r²SCAN run on triclinic Re2La3O9 [P-1] finished: static dielectric constant = 25.4
r²SCAN and r²SCAN+rVV10 run on MoO2F2 [Pmc21] (remark: has imaginary modes) finished: static dielectric constant = 4.1